DFT results

compound & system & functional & remark & q(EF = E_VBM), 4H-SiC [e] & stable defect charge in the n-type limit (EF = E_CBM) of 4H-SiC [e] \\
\hline
Si vacancy with 3 N in place of 3 C beside it near the interface of SiO2 on the polar faces of 4H-SiC & 3.2 Å from the SiO₂/4H-SiC(0001) Si-face interface (interface 1), on the 4H-SiC side & HISS & one site in one model; shallow levels aren't counted & 0.00 & -1 \\